Calculations on NiPt in R-3m with MEAM (force field) yield an energy relative to the P2 phase of 25.78 meV atom⁻¹.
With DFT-PBE, we obtain for SnGe in P63mc an energy relative to the P2 phase of -121.1 meV atom⁻¹.